DFT results

Compound	Space group	Case	Theory	Remark	Result	observed
C2N2Se	Cmce	-	MACE-MPA-0+D3(BJ) (machine-learned potential)	doubtful: it relaxed to a cell whose proportions differ from the given one's by over 8%; without LO-TO splitting	highest zone-center phonon 2213 cm-1	-
fluorite-type GeO2	-	-	HSE06	-	formation energy -0.90 eV/atom	GeO2 (phase not stated): formation enthalpy -128.6 kcal/mol (298 K)
Al6Te2Se3S	P3m1	(0001) in-plane biaxial strain of -2%	HSEsol	-	calculated smallest direct gap 2.154 eV; hole mass (harmonic mean over directions) 0.302 m_e	-
CsGdO2	P6_3/mmc	-	HSE06	-	largest spin moment on one atom 6.844 μB	-
TaPd2	Immm	-	r2SCAN	-	transverse speed of sound in a polycrystal 2.366 km/s; elastic Debye temperature 317.1 K	-
Hf8Pt	I4/mmm	-	r2SCAN	-	volume 21.0 Å³/atom	-
ordered PdTe0.5Se1.5	Pc	(010) in-plane biaxial strain of -0.75%	EV93	-	density of states within about 0.4 eV of the Fermi level 0.585 states/eV per atom	-
SrCd5P4	P-3m1	-	HSEsol	-	calculated band gap 0.46 eV	-